[LDA] Li2GaMnSe4 (lithium gallium manganese selenide) [P2/m], spins alternating (100) planes: N(E) within ~0.4 eV of EF = 0.413 states/eV per atom, maximum site-projected spin moment = 3.545 μB
[r²SCAN] La4O3 (lanthanum oxide) [I4/mmm], -0.5% biaxial strain in the (001) plane: a-axis lattice constant = 5.103 Å, c = 10.61 Å, calculated density = 7.258 g/cc, avg. NN distance rNN = 2.553 Å, shortest La–neighbor distance in the first coordination shell = 2.552 Å, maximum first-shell bond length around lanthanum = 2.652 Å
[PET-OMat-S (machine-learned potential)] LiYNiSn [F-43m]: polycrystalline shear modulus in the Voigt-Reuss-Hill approximation = 54.11 GPa, Young's modulus (Voigt–Reuss–Hill average) = 132.9 GPa, C11 = 146.1 GPa, C12 = 49.27 GPa, C44 = 58.27 GPa, Voigt-Reuss-Hill Poisson ratio ν_VRH = 0.228
[r²SCAN] SrMnPb intermetallic [P4/nmm], on the lattice of SrMnGe: net magnetic moment μ = 1.19 μ_B/atom
[MACE-MPA-0 (machine-learned potential)] Hf2TaTiCr8 [P-4m2]: C44 = 74.68 GPa, Voigt-Reuss-Hill Poisson ratio ν_VRH = 0.356, aggregate compressional wave velocity VP = 5.320 km s⁻¹, transverse acoustic velocity vT in polycrystalline form = 2.518 km s⁻¹, Debye characteristic temperature from elastic data = 346.3 K
[vdW-DF-cx] Ni3Au3Sn2 intermetallic [Pm]: N(E) within ~0.2 eV of EF = 0.537 states/eV per atom
[PBEsol] Ba2SO [Cc]: volume = 27.8 A^3/atom
[r²SCAN] Sc5Rh4Cu [P4/mmm], on the lattice of Sc5Co4Cu: N(E) within ~0.2 eV of EF = 0.379 states/eV per atom
[MACE-MPA-0 (machine-learned potential)] B6P3AsSb2 [P3m1]: volume = 14.3 A^3/atom
[vdW-DF-cx] Cs4Ag2AsBi [Amm2]: me* = 0.22 mₑ
[B1WC] molybdic oxide-II: theoretical electronic band gap = 3.18 eV [expt.: MoO3 (α, Pnma): band gap 3.1 eV]
[MS-B86bl] MnIrO4 [C2/m] (remark: doubtful: it includes the strain energy of another functional's geometry): E − E(P21) = 0.94 meV atom⁻¹